Simulation summary

When SrPbGeSe4 (Ama2) is calculated with HSE06, the theoretical VBM–CBM gap is 2.24 eV. We ran LDA on IrCo8 (I4/mmm) (16 GPa) and found that its density of electronic states g(E) within roughly 0.2 eV on either side of the Fermi level is 1.754 states/eV per atom, its spin polarisation near the Fermi level is 3.18 % and its maximum atom-resolved spin moment is 1.237 μ_B. We ran PBEsol+SOC on Y3TiN (Pm-3m) (remark: doubtful: the run may have ended in a false, metastable or unconverged electronic or spin state) and found that its density of electronic states g(E) within roughly 0.2 eV on either side of the Fermi level is 1.634 states/eV per atom and its maximum atom-resolved spin moment is 0.002 μ_B. When KFeSe2 (C2/c) (+1.5% (001) biaxial strain, out-of-plane dimension fixed) is calculated with TASK, the magnetization M is 0.00 μB per atom.